Computed values

Crystal & System & Functional & Remark & Quadrupole coupling C_Q of ⁷¹Ga [MHz] \\
\hline
amorphous In-Ga mixed oxide with a molar In-to-Ga ratio of 1:2 & Ga atom (bonded to 4 O at 1.81 to 1.92 Å) (the lower in coupling of 2 such), melt-quench model no. 6, without defects & r2SCAN with semicore states & such values missed their lab check; a learned potential made the glass & 21.1 \\